Simulation summary

crystal & system & functional & remark & core-level Mo 3d5/2 binding energy (from the Fermi level, calibrated to one measured line) [eV] & core-level Mo 3d5/2 binding-energy shift (relative to the substrate's own line) [eV] & initial-state part of the Mo 3d5/2 shift (relative to the substrate's own line) [eV] & final-state (screening) part of the Mo 3d5/2 shift (relative to the substrate's own line) [eV] \\
\hline
(110) surface of molybdenum with a 2×1 superstructure of oxygen in threefold hollows at half-monolayer coverage & surface Mo atom (bonded to 2 O and 10 Mo, and to F of the adsorbate; 1.1 Å below the adsorbate-free surface's top heavy atom; one of 2 alike) beside reacted XeF2 (split into Xe (with no bond to the surface) and 2 × F (on Mo)), 0.89 nm⁻² coverage & r2SCAN ΔSCF on r2SCAN+rVV10 geometries & its lab check passed, but had no case like this; other products may be lower & 228.39 & 0.49 & 0.62 & -0.13 \\